[rev-vdW-DF2] Ru(CH2CHCHCH) adsorbed on Ru(10-15) (remark: this method missed its lab check): formation energy (against Ru(s), CH4(g) and H2(g)) = 2.54 eV
[r2SCAN+rVV10//rev-vdW-DF2] SiCl2N(CH3)2(a) → SiClN(CH3)2(a) + Cl(a) on the Si-terminated (111) face of NiSi2 (remark: the same calculation in rev-vdW-DF2 missed its lab check): activation barrier from the adsorbed reactant = 0.56 eV
[vdW-DF2] SiMe3Cl adsorbed on bare TiN(100), coverage 0.86 per nm², intact (remark: at best metastable, as a reacted form is lower in r2SCAN+rVV10): shortest bond from adsorbate Cl to surface Ti = 2.98 Å
[HSE06] zinc-blende Si0.5Ge0.5, boron dopant on a silicon site adjacent to a silicon vacancy (B_Si–V_Si), an ordered alloy, charge 0, spin 1/2, about Cs symmetry, nucleus: Ge with 4 Si at 2.40 to 2.41 Å, 4.0 Å from the atom with the most spin, mean of 2 alike (remark: the isotropic part lacks core polarization): isotropic ⁷³Ge hyperfine coupling a = -9.88 MHz, axial ⁷³Ge hyperfine coupling b (A∥ = a + 2b) = -2.15 MHz
[ωB97M-V/SMD//B3LYP-D4] first transition state in the aqueous cleavage of the Si-O bond of Si(CH(CH3)2)(OH)2-OSiH3 (a cluster model of a low-k film or a silane's monolayer) by OH⁻, 3 further explicit waters, etchant at 1 mol/L, associative path; at this point: Si-O forms: Si-O Wiberg bond order (bond to the leaving group) = 0.63, intrinsic atomic orbital charge on the central Si = 1.77 e, intrinsic atomic orbital charge on the leaving O = -1.03 e, Si-O Wiberg bond order (forming bond) = 0.22
[LDA] wurtzite GaN with 8.33% Gd on the cation sublattice, (0001) film at 0% biaxial strain, one quasi-random Ga44Gd4N48 cell (remark: not checked against measurements): longitudinal sound speed along c at open circuit = 7.30 km/s
[PBEsol (partly with r2SCAN force constants) + T-matrix and Boltzmann transport] Ge, hydrogen substitutional (H_Ge), charge -3, H relaxed off the site, like an interstitial beside a vacancy, no free-carrier scattering, 1e20 defects/cm³ (remark: the same calculation in r2SCAN missed its lab check on dopants that give free carriers; rough, as its electronic state depends on the k-points; the host's gap nearly or wholly closes in this functional; rough, as an atom is too loosely held to be harmonic; sensitive to a small gap between the defect's levels): mean phonon-defect scattering rate from the mass change alone (0.5 THz) = 0.013 ns⁻¹, mean phonon-defect scattering rate from the mass change alone (1 THz) = 0.21 ns⁻¹, mean phonon-defect scattering rate from the mass change alone (1.5 THz) = 1.3 ns⁻¹, mean phonon-defect scattering rate from the mass change alone (2 THz) = 7.1 ns⁻¹, mean phonon-defect scattering rate from the mass change alone (3 THz) = 37 ns⁻¹, mean phonon-defect scattering rate from the mass change alone (4 THz) = 12 ns⁻¹
[r2SCAN on HSE06 geometries] m-HfO2, indium dopant on a hafnium site adjacent to an oxygen vacancy (In_Hf–V_O), charge -2, spin 1/2, on the O site with 3 Hf at a mean 2.08 Å, about C1 symmetry, nucleus: Hf with 6 O at 2.10 to 2.24 Å, with the most spin: net spin on the atom (in its Voronoi cell) = 0.354 electrons
[B2GP-PLYP-D3(BJ)//ωB97X-D3(BJ)] ion-pair dissociation of gaseous BiI into Bi⁺ and I⁻ by electron impact (remark: not checked against measurements; an atom's spin-orbit lowering may be too small): thermochemical threshold energy at 0 K = 6.49 eV
[ωB97M-V//ωB97X-D3(BJ)] gas-phase elimination of an atomic chlorine anion from HfCl4(C2H4)⁻ to leave HfCl3(C2H4) (remark: not checked against measurements): dissociation energy at 0 K = 2.57 eV
[ωB97X-D3(BJ)] gaseous GeF3Br⁻, doublet, anion of: bromotrifluorogermane: zero-point energy = 0.180 eV, lowest harmonic wavenumber = 84 cm-1, highest harmonic wavenumber = 640 cm-1
[harmonic transition-state theory on r2SCAN+rVV10//rev-vdW-DF2] cyclo[CCHCH2CHCHCHCHCH]* + * → cyclo[CCCH2CHCHCHCHCH]* + H* over Cu(111) (remark: the same calculation in rev-vdW-DF2 missed its lab check on barriers): log10 of the forward rate constant in s⁻¹ (200 °C) = 3.3, log10 of the forward rate constant in s⁻¹ (300 °C) = 5.1, log10 of the forward rate constant in s⁻¹ (400 °C) = 6.4, log10 of the backward rate constant in s⁻¹ (300 °C, per site at unit coverages) = 5.5
[ωB97M-V/SMD//B3LYP-D4 with no outer waters] aqueous conversion of [Cu(C4H4O6)(H2O)3] (octahedral, doublet, ligand bound by 1 alcohol OH and 2 carboxyl O, protonated at alcohol O and coordinated alcohol O) to [Cu(C4H4O6)(H2O)2] (square pyramidal, doublet, ligand bound by 1 alcohol OH and 2 carboxyl O, protonated at alcohol O and coordinated alcohol O), balanced by liquid water; ligand, in any protonation state: L-tartrate (remark: not checked against measurements): standard Gibbs energy change at 25 °C = 4.5 kJ/mol
[r²SCAN] amorphous In-Ga mixed oxide with a molar In-to-Ga ratio of 3:1, O atom (bonded to 4 In; 3.75 Å from the defect) at interstitial H (charge -1; as H on metal; nearest metals In at 1.8 Å, In at 1.9 Å, Ga at 2.8 Å, Ga at 3.0 Å and Ga at 3.7 Å) (remark: not checked against measurements; a learned potential made the glass; usually not the lowest form at this charge; without the cell's charged background, about 0.2 eV higher per unit of positive charge; with the core hole its sign may differ): initial-state O 1s binding-energy shift (relative to its element's mean in the defect-free film) = -0.39 eV, initial-state O 1s binding-energy shift (relative to the same atom without the defect) = 0.08 eV
[r²SCAN] 180° DW on (31-40) in wurtzite-type GaN, an IDB* with a kink every 3½ cells, whose step moves those kinks (remark: not checked against measurements): wall energy = 358.4 mJ/m², barrier for the whole wall to move one step = 152.7 mJ/m², change in polarization across the wall = 267.2 μC/cm²
[transition-state theory on HSE06-D3(BJ)//r2SCAN+rVV10] a-Al2O3 slab with 7.2 surface OH per nm², SiH3Cl adsorbed, 1.11 nm² cell (remark: not checked against measurements; includes a surface proton's move; one patch of a glass that a learned potential made; the slab has a lower form): Arrhenius activation energy of molecular desorption (250 °C) = 1.02 eV, log10 of the rate constant of molecular desorption in s⁻¹ (150 °C) = 4.8, log10 of the rate constant of molecular desorption in s⁻¹ (250 °C) = 7.2, log10 of the rate constant of molecular desorption in s⁻¹ (350 °C) = 8.7, log10 of the rate constant of molecular desorption in s⁻¹ (450 °C) = 9.8
[scalar-relativistic PBE0] nitrogen–zinc neutral-atom pair in isolation, lowest electronic state found, head-on collision, by centre-of-mass energy (remark: not checked against measurements): distance of closest approach (at 1000 eV) = 0.3755 Å, distance of closest approach (at 3000 eV) = 0.2321 Å
[PBEsol] Au self-diffusion along the Σ5 (310)[001] symmetrical tilt grain boundary in face-centred cubic Au (remark: the same calculation in r2SCAN missed its lab check; may depend on the cell's width): activation energy including any defect formation (along [1-30]) = 0.61 eV, activation energy in the easiest direction minus the bulk's = -0.79 eV
[r2SCAN-D4/SMD//B3LYP-D4] the aqueous cleavage of the V-O bond of VO(OH)2-OVO(OH)2 (a cluster model of V2O5) by HCl, 3 further explicit waters, etchant at 1 mol/L, its parts already together, a path on which the metal first binds the new group (remark: this method missed its lab check; the change with temperature is unreliable; the metal has fewer neighbors than in many solids, so may react far more easily than its film; the metal may hold too few waters; ωB97M-V's barriers on metals are below measured ones; forms with a further bridge, which can be much lower, were left out): log10 of the Eyring rate per bond in s⁻¹ (80 °C, 1 mol/L of preassociated etchant) = 3.8
[HSE06] oxygen interstitial (O_i) in amorphous InGaZnO4, at a site where it rests at charge 0 as a peroxide ion, with O bonded to Ga at 1.91 Å, In at 2.13 Å, and O bonded to In at 2.19 Å, In at 2.33 Å (remark: a learned potential made the glass; not checked against measurements, and a related check on crystals missed; a single hole may be bound too weakly; one site in one model; includes a lasting rearrangement of the glass): effective correlation energy U = -0.63 eV
[PBEsol ΔSCF on r2SCAN+rVV10 geometries] bare RuAl(110), Cl atom (bonded to Si) of intact adsorbed SiMeCl3, coverage 1.00 per nm² (remark: its lab check passed, but had no case like this; at best metastable, as a reacted form is lower; the hole is probably overscreened in this small cell; a charge-transfer final state, so the main line may lie higher): core-level Cl 2p3/2 binding energy (from the Fermi level, calibrated to one measured line) = 200.61 eV
[optB88-vdW//rev-vdW-DF2] COOH* → CO2* + H* on the Mo/N-terminated β-Mo2N(001) surface (remark: the same calculation in rev-vdW-DF2 missed its lab check): activation barrier from the adsorbed reactant = 0.89 eV
[PBEsol + non-self-consistent spin-orbit coupling on rescaled r2SCAN geometries] NbAs in I41md: bulk density of states at the Fermi level = 0.0482 states/(eV atom)
[r2SCAN-D4//PBE0-D3(BJ)] gas-phase reaction SiI4 → SiI3 + I: reaction enthalpy at 298 K = 251.2 kJ/mol